Calculated properties

At the r2SCAN+rVV10 level, Cd(0001) on Ti-ended Ti3AlC2(0001) (312 MAX structure) shows a work of separation of 3.06 J/m², a work of adhesion (lesser of the work of separation and twice the metal surface energy) of 0.92 J/m², a wetting angle θ of 0 degrees and an interfacial separation of 2.43 Å.
According to r2SCAN+rVV10 with HSE06 band edges, P63/mcm Ti5Si3(0001) on P63/mmc MoTe2(0001) (remark: this method failed a lab check: a barrier's change between two metals on one substrate) has an electron injection barrier of 0.53 eV and a hole injection barrier of 0.68 eV.
According to r2SCAN+rVV10 with HSE06 band edges, Fm-3m Rb2Se (110) contacted by P6_3/mmc PtSn (10-10) (remark: this method failed a lab check: a barrier's change between two metals on one substrate) has an electron injection barrier of 1.03 eV and a hole injection barrier of 1.60 eV.
According to r2SCAN with hybrid band edges, the amorphous Si0.7In0.3O1.85/ML MoS2 interface (remark: a learned potential made the glass; this method failed its lab check) has a conduction-band edge of Si0.7In0.3O1.85 above that of MoS2 of 0.932 eV and a valence-band edge of MoS2 above that of Si0.7In0.3O1.85 of 3.357 eV.
According to r2SCAN+rVV10, C2/m As2Te3 (201) deposited on P6_3cm YInO3 (10-10) has a work of separation of 0.34 J/m², a shortest interfacial contact distance of 2.70 Å and a dipole potential step across the interface of 0.02 eV.
According to r2SCAN+rVV10 with HSE06 band edges, P4/nmm BiOF(001) on P4mm BaTiO3(100) has a valence-band edge of BiOF above that of BaTiO3 of -1.06 eV.
At the r2SCAN level, Dy on AlAs(001) shows an interfacial energy of -2.01 J/m².
According to r2SCAN+rVV10, I4/mmm Pt2Si (112) deposited on P-4m2 InGaP2 (112) [zincblende (110)] (remark: this method failed a lab check: work of separation) has a work of separation of 1.87 J/m².
At the r2SCAN+rVV10 level, an I-42d ZnGeAs2 (101)/I-42d ZnGeP2 (101) junction, lattice match 2 (remark: not checked against measurements) shows a valence-band edge of ZnGeAs2 above that of ZnGeP2 of 0.42 eV and a conduction-band edge of ZnGeAs2 above that of ZnGeP2 of -0.38 eV.
According to r2SCAN+rVV10, I-42d AgInS2 (110) deposited on I-42d MgGeAs2 (110) has a work of separation of 1.41 J/m², a shortest interfacial contact distance of 2.30 Å and a potential energy step across the interfacial dipole layer of 0.33 eV.
At the HSE06 with spin–orbit coupling level, the InP1−xSbx (x = 0.25)/GaSb interface, pseudomorphic on AlP0.125Sb0.875(001) shows a conduction-band edge of GaSb above that of InP0.75Sb0.25 of 0.510 eV, a valence-band edge of InP0.75Sb0.25 above that of GaSb of -0.560 eV, a theoretical energy gap of InP0.75Sb0.25 of 0.662 eV and a theoretical energy gap of GaSb of 0.612 eV.
At the r2SCAN level, YIn on c-BN (110) shows an interfacial energy of 2.41 J/m².
According to r2SCAN, Al on diamond (111) has an interfacial energy of 2.75 J/m².
According to r2SCAN, amorphous ZrO2 covered by IrRu (remark: a learned potential made the glass) has a Φm of the separated electrode of 4.696 eV and a work of adhesion Wad for rigid separation of 2.225 J/m².
At the r2SCAN+rVV10 with HSE06 band edges level, a R-3c TeO3 (01-12)/R-3m NaHF2 (01-12) junction shows a valence-band edge of TeO3 above that of NaHF2 of 0.50 eV and a conduction-band edge of TeO3 above that of NaHF2 of -5.76 eV.
According to r2SCAN+rVV10 with HSE06 band edges, P4_2/mnm MgTa2O6 (100) contacted by I4/mcm Mo5Si3 (100) (remark: this method failed a lab check: a barrier's change between two metals on one substrate) has an electron injection barrier of 0.60 eV and a hole injection barrier of 3.84 eV.
According to r2SCAN with HSE06 band edges, YGe on ZnTe (001) (remark: this method failed its lab check) has an electron injection barrier of 0.78 eV and a hole injection barrier of 1.18 eV.
At the r2SCAN+rVV10 level, Pm-3m KTaO3(110) on Fm-3m TmN(100) shows a work of separation of 0.85 J/m², a shortest interfacial contact distance of 2.25 Å and a dipole potential step across the interface of 0.25 eV.
According to r2SCAN+rVV10, P-31m CaSb2O6 (10-12) deposited on F-43m GaP (100) has a work of separation of 1.64 J/m², a shortest interfacial contact distance of 1.85 Å and a dipole potential step across the interface of -0.29 eV.
According to HSE06 with spin–orbit coupling, Mg0.1875Zn0.8125O/ZnO on Mg0.1875Zn0.8125O(10−10) (remark: this method failed a lab check: barrier for holes) has a valence-band edge of Mg0.1875Zn0.8125O above that of ZnO of -0.142 eV.
At the r2SCAN+rVV10 with HSE06 band edges level, a Fm-3m YN (100)/R-3c Fe2O3 (10-11) junction shows a valence-band edge of YN above that of Fe2O3 of 1.72 eV and a conduction-band edge of YN above that of Fe2O3 of -0.66 eV.
At the r2SCAN level, Be_Ge or Be_Si at the Si0.5Ge0.5/Si(110) interface (0.6×10¹⁴ per cm²) (remark: the alloy is an ordered stand-in) shows an interfacial segregation energy (Si bulk reference) of -0.61 eV and a ΔE_seg (Si0.5Ge0.5 bulk → interface) of 0.06 eV.
According to r2SCAN+rVV10, R-3m KLaO2(10-14) on C2/c SrAl4O7(110) has a work of separation of 1.76 J/m², a shortest interfacial contact distance of 1.75 Å and a dipole potential step across the interface of -1.27 eV.
At the r2SCAN with hybrid band edges level, the amorphous ZrO2/InGaAs2 interface (remark: a learned potential made the glass; this method failed its lab check) shows a conduction-band edge of ZrO2 above that of InGaAs2 of 2.335 eV and a valence-band edge of InGaAs2 above that of ZrO2 of 2.592 eV.